crystal & space group & system & theory & remark & total spin magnetic moment of the cell [μ_B] & largest local magnetic moment (spin contribution) [μ_B] \\
\hline
rhombohedral InGaAl2O6 & R-3 & Ti dopant on an In site, 1 out of 4 & r²SCAN+rVV10 & - & 1 & 0.779 \\
hexagonal InAl2P2As & P6_3mc & Ge dopant on an As site, 1 out of 8 & SCAN+rVV10 & doubtful: the moment doesn't fit the electron count, so bands are partly filled on this k-mesh & 0.556 & 0.133 \\